Simulation summary

amorphous InGaZnO4 of low density (5.24 g/cm³), Zn atom (neighbours O at 1.92, 2.03 and 2.24 Å; H at 1.67 Å; nearest metal Zn at 2.88 Å; 1.67 Å from the defect) at an O vacancy holding one H (charge -1; as H on metal; the missing O was bonded to 2 In and 2 Zn; nearest metals In at 1.5 Å, In at 2.1 Å, Zn at 2.5 Å, Zn at 2.6 Å and Ga at 3.9 Å)
functional: LAK ΔSCF on r2SCAN geometries
remark: not checked against measurements; a learned potential made the glass; metals trap two of the electrons, and in HSE06 such forms are almost never as stable as charge +1; without the cell's charged background, about 0.2 eV higher per unit of positive charge
core-level Zn 2p binding-energy shift (relative to its element's mean in the defect-free film): 0.52 eV